{"formula": "cubic YAg(110)/orthorhombic TiSi(110)", "xc": "r2SCAN+rVV10", "work of separation [J/m²]": 2.50, "shortest distance across [Å]": 2.51, "contact potential [eV]": -0.737}
{"formula": "cubic MgS(100)/tetragonal MgSiAs2(001) heterojunction", "xc": "r2SCAN+rVV10 with HSE06 band edges", "valence offset (film less substrate) [eV]": -1.61, "conduction offset (film less substrate) [eV]": 0.472}
{"formula": "I4/mmm In(101) on Fm-3m K2S(111)", "xc": "r2SCAN+rVV10", "remark": "this method failed a lab check: work of separation", "work of separation [J/m²]": 0.533}
{"formula": "orthorhombic BaAg2(011)/tetragonal CuAl2(101)", "xc": "r2SCAN+rVV10", "work of separation [J/m²]": 1.54, "shortest distance across [Å]": 2.59, "contact potential [eV]": -2.31}
{"formula": "cubic NaCl(100)/tetragonal CuInSe2(110)", "xc": "r2SCAN+rVV10", "work of separation [J/m²]": 0.299, "shortest distance across [Å]": 2.70, "interface dipole [eV]": -1.38}
{"formula": "cubic SrTiO3(100)/cubic MgSe2(100) heterojunction", "xc": "r2SCAN+rVV10 with HSE06 band edges", "valence offset (film less substrate) [eV]": -1.63, "conduction offset (film less substrate) [eV]": -0.958}
{"formula": "cubic Cu(111)/cubic ZnS(110) interface, fit 3", "xc": "r2SCAN+rVV10 with HSE06 band edges", "remark": "this method failed a lab check: a barrier's change between two metals on one substrate", "electron barrier [eV]": 1.38, "hole barrier [eV]": 2.02, "experiment": "Cu on ZnS: Schottky barrier for electrons = 1.75 eV (300 K, n-type)"}
{"formula": "TiAl(101) in contact with Al2O3(100) (β-gallia type)", "xc": "r2SCAN+rVV10", "spacing [Å]": 2.33}
{"formula": "trigonal SiO2(01-11)/tetragonal Ca4P2O(001) heterojunction", "xc": "r2SCAN+rVV10 with HSE06 band edges", "valence offset (film less substrate) [eV]": -4.57, "conduction offset (film less substrate) [eV]": 1.25}
{"formula": "P42/mnm MoO2(001) on P42/nmc ZrO2(001)", "xc": "r2SCAN+rVV10 with HSE06 band edges", "remark": "this method failed a lab check: a barrier's change between two metals on one substrate", "electron barrier [eV]": 2.30, "hole barrier [eV]": 3.39}
{"formula": "P63mc GaN(10-10) on P6322 CaTa4O11(10-12)", "xc": "r2SCAN+rVV10 with HSE06 band edges", "valence offset (film less substrate) [eV]": 1.20, "conduction offset (film less substrate) [eV]": -0.549}
{"formula": "cubic MgO(100)/cubic Cu2O(110), fit 2", "xc": "r2SCAN+rVV10", "work of separation [J/m²]": 0.973, "shortest distance across [Å]": 1.88, "interface dipole [eV]": -2.14}